Computed values

isolated neutral Y–La diatomic system, zero of energy at infinitely separated atoms, lowest electronic state obtained; scalar-relativistic Hartree-Fock (remark: not checked against measurements); E_int at R = 1.4 Å: 63.20 eV; E_int at R = 1.5 Å: 43.74 eV; E_int at R = 1.6 Å: 30.41 eV; E_int at R = 1.8 Å: 14.70 eV; E_int at R = 2 Å: 6.941 eV; E_int at R = 2.2 Å: 3.100 eV
thermal ALD of Ru on Ru(0001) from RuCp2, then O2, then H2, doses: 10 Pa for 2 s then 100 Pa for 10 s then 100 Pa for 10 s, with 5 s purges; a mean-field microkinetic model on r2SCAN+rVV10//rev-vdW-DF2 (worse than guessing on published processes) (remark: this model missed its lab check; the model has no sink for the precursor's carbon, so any that stays limits growth; self-limited growth); net Ru atom uptake per ALD cycle at 300 °C: 2.0 atoms/nm²; net Ru atom uptake per ALD cycle at 400 °C: 2.0 atoms/nm²
H interstitial in amorphous In-Ga-Zn-O (In:Ga:Zn = 1:3:2), avg. over sites; DD-PBE0 (remark: a learned potential made the glass; not checked against measurements; leaves out levels buried in the valence band, so may be too shallow; some of its traps are shallow in r2SCAN, and may ionise in a larger cell); filled Kohn-Sham defect level relative to the conduction band minimum (charge -1, as a hydroxyl beside two trapped electrons): -2.27 eV
amorphous InGaZnO4 with a low mass density of 5.24 g cm⁻³, In atom (neighbours O at 2.04, 2.13, 2.14, 2.18 and 2.30 Å; nearest metal Zn at 3.14 Å; 3.21 Å from the defect) at interstitial H (charge +1; as a hydroxyl; nearest metals Zn at 2.5 Å, Zn at 2.6 Å, Zn at 2.6 Å, In at 2.7 Å and In at 3.2 Å); r2SCAN ΔSCF (remark: not checked against measurements; a learned potential made the glass; includes a lasting rearrangement of the glass; without the cell's charged background, about 0.2 eV higher per unit of positive charge); In 3d core-level binding energy shift relative to the In average in the defect-free film: -0.11 eV
HfO2 in Pca21, interstitial Ru, with the pure elements as reservoirs; r2SCAN with HSE06 band edges (remark: a lower state may be missing; not checked against measurements); formation energy ΔEf with the Fermi level at the center of the bandgap: 5.29 eV; q minimizing the formation energy E_f(q) at EF = Eg/2 above the VBM: 2 e
gas-phase reaction [Ge(OiPr)2]2 → 2 Ge(OiPr)2; ωB97M(2)//PBE0-D3(BJ) (remark: not checked against measurements); enthalpy change of dissociation at 298 K: 101.7 kJ mol⁻¹
amorphous In-Ga-Zn oxide (In:Ga:Zn = 4:1:1), O atom (bonded to 3 In and 1 Zn; 2.74 Å from the defect) at an O vacancy holding one H (charge +1; as H on metal; the missing O was bonded to 2 In, 1 Ga and 1 Zn; nearest metals In at 2.1 Å, Ga at 2.1 Å, In at 2.2 Å, Zn at 2.4 Å and Zn at 3.4 Å); DFT-r2SCAN (remark: such values missed their lab check; a learned potential made the glass); ¹⁷O C_Q: 1.62 MHz; quadrupolar asymmetry: 0.19
pair of bare Ru(0001) and, as its reference, amorphous TiO2 with 4.1 OH/nm², initial uptake of tricarbonyl(trimethylenemethane)ruthenium after the inhibitor butanal (100 Pa; a full layer wherever it stays), 10 Pa precursor partial pressure; transition-state theory on rev-vdW-DF2//r2SCAN+rVV10 (no better than guessing on published processes) (remark: this method missed its lab check on sticking probabilities; first steps on ideal surfaces, not a film's selectivity; one patch of a glass that a learned potential made; the limits are for a further step that takes 1 s or no time; this approach missed its lab check on selectivity; uptake on Ru(0001) may be too high; uptake on TiO2 is rough); lower bound on the base-10 logarithm of the uptake rate on Ru(0001) relative to TiO2 at 350 °C: -2.0; maximum log10 ratio of uptake rates, Ru(0001) over TiO2, at 350 °C (upper bound): 0.5
surface step Rh(CH2CHCH2)3* + O* → Rh(CH2CHCH2)2* + CH2CHCH2O* on the (111) face of rhodium; RPBE//rev-vdW-DF2 (remark: this method puts whole depositions too far uphill); reaction energy E_rxn, non-interacting separate adsorbates: -0.92 eV
a regular Hf-O bond near the interface of amorphous HfO2 on amorphous In3GaZn2O8, 1.7 Å into the amorphous HfO2 from interface 1, total charge 0, reaction: among the atoms of Hf-O + H2, a step that breaks Zn-O and H-H and forms In-H, Zn-O and O-H; HISS (remark: one path at one site in one model; a more direct path may be much lower; not checked against measurements); activation barrier in the forward direction: 0.44 eV; barrier height for the reverse reaction: 0.67 eV
the gas-phase ion-pair formation e⁻ + acnac → CH3NCCHC(O)CH3⁺ + CH3⁻ + e⁻, parent molecule: the neutral radical of the 4-methylamino-3-penten-2-onato ligand; CCSD(T)//ωB97X-D3(BJ) (remark: not checked against measurements); 0 K thermochemical limit for the reaction: 9.63 eV
gas-phase reaction AlH2(MeCp) → AlH3 + cyclo[C(CH2)CHCHCHCH]; ωB97M(2)//PBE0-D3(BJ) (remark: the same calculation in ωB97M-V missed its lab check); reaction enthalpy at 298 K: 202.5 kJ mol⁻¹